First-principles data

Calculations on the reaction Ta(N(CH3)2)5* → Ta(N(CH3)2)4* + N(CH3)2* on Al-terminated Al3Ta(110) with harmonic transition-state theory on RPBE//rev-vdW-DF2 (remark: the reactant is unbound in this method, so this means little) yield a log10 of the forward rate constant in s⁻¹ at 200 °C of -9.1, a log10 of the forward rate constant in s⁻¹ at 300 °C of -6.0 and a log10 of the forward rate constant in s⁻¹ at 400 °C of -3.8.
Calculations on adsorbed MoO$_2$I$_2$ on Mo(110) with rev-vdW-DF2 (remark: this method missed its lab check on binding energies) yield an adsorption Gibbs free energy ΔG$_{ads}$(T, p) at T = 200 °C and p = 10 Pa, harmonic approximation of -4.80 eV, an adsorption Gibbs free energy ΔG$_{ads}$(T, p) at T = 300 °C and p = 10 Pa, harmonic approximation of -4.49 eV and an adsorption Gibbs free energy ΔG$_{ads}$(T, p) at T = 400 °C and p = 10 Pa, harmonic approximation of -4.20 eV.
Calculations on an N atom (bonded to 2 C and Zr, and to Ru of the surface; one of 2 alike) of intact adsorbed Zr(NMe2)4 on Ru(0001), with a quarter layer of O in hcp hollows (2×2) (coverage 0.99 per nm²) with r2SCAN on r2SCAN+rVV10 geometries yield a Q$_{Bader}$ of N (ground state) of -1.17 e, a Bader charge of N with the core hole (hole charge included) of -1.16 e, an increase in the adsorbate's Bader electron population with the core hole (an overestimate of the charge transfer) of 0.60 and an initial-state ΔBE(N 1s) range across like atoms (max − min) of 0.11 eV.
With optB88-vdW//rev-vdW-DF2, we obtain for the dissociation step *CC(O)CHCO → *CHC(C)O + *CO on the (211) facet of Rh (remark: the same calculation in rev-vdW-DF2 missed its lab check) an E$_a$ from the adsorbed reactant of 0.55 eV.
Calculations on C$_2$H$_3$N binding to [Ga(H$_2$O)$_6$]³⁺ in water (giving [Ga(C$_2$H$_3$N)(H$_2$O)$_5$]³⁺ + H$_2$O) (ligand, in any protonation state: acetonitrile) with LC-ωPBE-D3(BJ)/SMD//B3LYP-D4 with no outer waters (remark: the same calculation in ωB97M-V/SMD missed its lab check; the method's mean absolute error on like measurements is 8.8 log units) yield a log10 of the stability constant at 25 °C of -1.6.
Calculations on gaseous Mo(CO)(PMe3) (name: carbonyl(trimethylphosphine)molybdenum) with ωB97M-V//ωB97X-D3(BJ) (remark: a ground state's spin is unsure; spin-contaminated) yield an energy change of the anion on relaxation from the neutral geometry of -0.03 eV.
Calculations on the NO + bare siloxane-terminated α-quartz SiO$_2$(0001) system (coverage 0.70 per nm², intact) with r2SCAN+rVV10 (remark: not checked against measurements) yield an energy of adsorption, negative when adsorption is favorable of -0.14 eV.
Calculations on the gas-phase dissociative electron attachment e⁻ + Sn(tBu)(NMe2)2 → Sn(NMe2)2 + tBu⁻ with PBE0-D3(BJ)//ωB97X-D3(BJ) (remark: not checked against measurements) yield an E$_{th}$ (thermochemical, 0 K) of 0.78 eV.
With PBEsol (partly with r2SCAN force constants) + T-matrix and Boltzmann transport, we obtain for indium on the gallium site in wurtzite GaN (neutral, averaged over directions) (remark: the same calculation in r2SCAN missed its lab check) a lattice thermal conductivity κ$_L$ (300 K, 1e17 defects/cm³) of 224 W/m·K, a phonon thermal conductivity at room temperature and a defect density of 1 × 10¹⁸ cm⁻³ of 222 W/m·K, a phononic thermal conductivity at room temperature with 1 × 10¹⁹ defects per cubic centimetre of 206 W/m·K, a lattice contribution to the thermal conductivity at room temperature with 1 × 10²⁰ defects per cm³ of 142 W/m·K and a phonon heat conductivity for 1 × 10²¹ defects per cubic centimeter at room temperature of 61.3 W/m·K.
Calculations on the Σ3 [1$\bar{1}$0] (552)_1/(112)_2 asymmetric tilt boundary in a bcc Ta bicrystal with RPBE (remark: not checked against measurements; may depend on the cell's size) yield a work of separation of 3.91 J m-2.
With r2SCAN+rVV10, we obtain for the band of the Si-N stretch of NH2 bonded to Si (mixed with the motion of the slab's own bonds; skeletal bend at Si bonded to four N; 9 modes per cell) on β-Si3N4(0001) with 6.0 NH2 and 6.0 NH per nm² (1.5 nm² cell) (remark: such values missed their lab check in r2SCAN+rVV10) a ν̃_harm of the band's lowest-wavenumber component of 820 1/cm, a max. harmonic freq. in the band of 852 1/cm, a harmonic wavenumber for polarization perpendicular to the surface of 852 1/cm and an infrared absorption wavenumber (harmonic approx., in-plane field) of 820 1/cm.
Calculations on the reaction Sn* + Htfac(g) → Sn(tfac)* + H* (on O) (tfac = trifluoroacetylacetonate) at a top Sn atom (originally bonded to 5 O) on uncovered (110) surface of SnO$_2$ in the rutile structure (1.29 nm² cell) with r2SCAN+rVV10 (remark: not checked against measurements; sensitive to the slab's thickness) yield a reaction energy for uptake of the ligand of -3.19 eV.
Calculations on polar orthorhombic Hf$_{0.5}$Zr$_{0.5}$O$_2$ containing Ge on 6.25% of cation sites and uncompensated V_O on 3.12% of O sites (stress-free, one quasi-random Hf15Zr15Ge2O62 cell, single domain, axis 1 the long one and 3 along the polarization as counted from fluorite) with HSE06 (remark: not checked against measurements) yield a C44 of 85 GPa, a C55 of 73 GPa and a C66 of 102 GPa.
Calculations on the gas-phase ligand-exchange reaction MoO$_2$Cl$_2$ + BH$_3$ → MoH(O)$_2$Cl + BH$_2$Cl with collision-limit rate theory on r2SCAN-D4//ωB97X-D3(BJ) (remark: not checked against measurements; no saddle was found, and the real rate may be far lower; a second search found a slower path, over a saddle) yield an upper bound on log10(k$_∞$/cm³ molecule⁻¹ s⁻¹) at 100 °C of -13.4, an upper bound on log10(k$_∞$/cm³ molecule⁻¹ s⁻¹) at 200 °C of -12.3, an upper bound on log10(k$_∞$/cm³ molecule⁻¹ s⁻¹) at 300 °C of -11.5 and an upper bound on log10(k$_∞$/cm³ molecule⁻¹ s⁻¹) at 400 °C of -11.0.
Calculations on a Ga atom (bonded to 4 O at 1.81 to 1.90 Å) in amorphous oxide with a metal composition of In:Ga:Zn = 3:1:2 (defect-free, quenched sample 5) with r2SCAN with semicore states (remark: such values missed their lab check; a learned potential made the glass) yield a gallium-71 quadrupolar coupling C_Q of -14.2 MHz.
With r²SCAN, we obtain for a Zn atom (bonded to 5 O; 3.68 Å from the defect) at an O vacancy (charge +2; the missing O was bonded to 1 In, 1 Ga and 2 Zn; nearest metals Zn at 2.1 Å, Zn at 2.2 Å, In at 2.4 Å, Ga at 2.5 Å and In at 3.0 Å) in amorphous oxide with a metal composition of In:Ga:Zn = 2:1:3 (remark: such values missed their lab check; a learned potential made the glass) a ⁶⁷Zn quadrupole coupling constant (C_Q) of 14.2 MHz and an asymmetry η$_Q$ of the quadrupole coupling tensor of 0.26.